First-principles data

Sn3Ge3N8 in #146 by PET-OMAD-S (machine-learned potential) (remark: without LO-TO splitting) => highest zone-center phonon 789 cm-1
CsTlPtCl3Br3 in #160 by DFT (LDA) (remark: without LO-TO splitting) => highest zone-center phonon 327 cm-1
MoSeTe, 2D sheet, in-plane ε_xx = ε_yy = +2.4% by Stillinger-Weber (force field) (remark: without LO-TO splitting) => highest zone-center phonon 379 cm-1
Ge2SSe, 2D sheet by DFT (PBE) (remark: without LO-TO splitting) => highest zone-center phonon 298 cm-1